With optB88-vdW, we obtain for TaNb3VN5 in R3m (at 6 GPa) an average DOS within approximately ±0.2 eV of the Fermi level of 0.560 states/eV per atom.